{"formula": "reaction Ni(iPr-dad)* → Ni* + iPr-dad* on Si-terminated NiSi2(111)", "case": "iPr-dad: 1,4-diisopropyl-1,4-diazabutadiene", "xc": "rev-vdW-DF2", "remark": "the saddle has no imaginary mode on a rigid slab; the barrier may be too low, as DFT didn't follow the whole path", "Ni-N distance in the transition state (breaking bond) [Å]": 2.71, "net Bader charge on the adsorbate in the transition state [e]": -1.73, "zero-point correction to the forward barrier [eV]": -0.02}